Calculated properties

Compound & Space group & Case & Theory & Remark & Formation energy E$_f$ [eV] \\
\hline
sodium lanthanum sulfate & #2 & neutral O vacancy defect (Vac$_{O}$), site 2i at 0.23 0.98 0.87, O-rich & DFT-r2SCAN & - & 2.9 \\
monoclinic titanium monoxide & - & neutral O vacancy defect (Vac$_{O}$), site 4i at 0.18 0 0.32, O-rich & r2SCAN+U & - & 6.4 \\
CaAg$_9$In$_2$ & #166 & neutral Ca vacancy defect (Vac$_{Ca}$), Ca-rich & DFT-r2SCAN & - & 2.5 \\
Li$_3$Cu$_2$O$_4$ & #12 & neutral O vacancy defect (Vac$_{O}$), site 4i at 0.44 0 0.16, O-rich & DFT-r2SCAN & Another defect let the crystal relax to a form that is 2 meV per atom lower, so the crystal may be unstable, though in a metal so small a gain may come from the sampling of k-points & 2.3 \\